Computed values

Task: estimate the PBEsol + Boltzmann transport with a constant relaxation time result for Mg5In2 (space group Ibam) (r2SCAN structure, axes c < a < b) (remark: the same calculation in r2SCAN missed its lab check on Hall coefficients for a constant mean free path).
Answer: ordinary weak-field Hall coefficient at 295 K (negative if electron-like) (field along a) -1.38 ×10⁻¹⁰ m³/C, ordinary weak-field Hall coefficient at 295 K (negative if electron-like) (field along b) -1.56 ×10⁻¹⁰ m³/C, ordinary weak-field Hall coefficient at 295 K (negative if electron-like) (field along c) -0.580 ×10⁻¹⁰ m³/C and ordinary weak-field Hall coefficient at 295 K (negative if electron-like) (averaged over directions) -1.17 ×10⁻¹⁰ m³/C

Task: estimate the optB88-vdW//r²SCAN+rVV10 result for H2 adsorbed on a full inhibitor layer of bis(dimethylamino)dimethylsilane (bound by SiMe2(NMe2)2 → SiC4H12N* + C2H6N*; 1.3 per nm²) on clean W(110) (A = 1.48 nm² per cell) (remark: r2SCAN+rVV10 missed its lab check on layers' densities and losses).
Answer: molecular adsorption energy (negative if bound) -0.07 eV

Q: What does LAK on r²SCAN geometries give for a Ga atom (bonded to 4 O; 3.77 Å from the defect) at an O vacancy holding one H (charge -1; as H on metal; the missing O was bonded to 1 In, 1 Ga and 1 Zn; nearest metals Ga at 1.8 Å, Zn at 2.0 Å, In at 2.5 Å, Zn at 3.0 Å and Zn at 3.3 Å) in amorphous In-Ga-Zn-O (In:Ga:Zn = 2:1:2) (remark: such values missed their lab check; a learned potential made the glass; it may ionize in a larger cell; metals trap two of the electrons, and in HSE06 such forms are almost never as stable as charge +1; includes a lasting rearrangement of the glass)?
A: The quadrupole coupling C_Q of ⁷¹Ga is -21.6 MHz.

Task: estimate the HSE06-D3(BJ)//r²SCAN+rVV10 result for the reaction N-Hf(C5H5)(NMe2)2* + N2H4 → N-Hf(C5H5)(NMe2)(NHNH2)* + HNMe2 (co-reactant's ligand exchange; following N-H* + HfCp(NMe2)3 → N-Hf(C5H5)(NMe2)2* + HNMe2; the grafted Hf is bonded to one NH of the surface) on NH2/NH-terminated β-Si3N4(0001) (6.0 NH2 nm⁻², 6.0 NH nm⁻²) (A = 1.50 nm² per surface cell) (remark: r2SCAN+rVV10 missed its lab check on barriers).
Answer: activation barrier (from the adsorbed state) 0.98 eV, transition-state energy (relative to the separated reactants) 0.47 eV, reverse barrier (from the adsorbed products) 0.44 eV and overall barrier (largest rise from any state to a later one, desorption included) 0.98 eV